At the r2SCAN+rVV10 level, La4IrPS2 (No. 10) shows a states at Fermi level with spin-orbit coupling of 0.72 per eV per atom and a cohesive energy with spin-orbit coupling of 5.97 eV/atom. At the r²SCAN level, Pt2CuSi4 (Cc) shows a resistivity times mean free path along worst axis of 41.4 ×10⁻¹⁶ Ω m².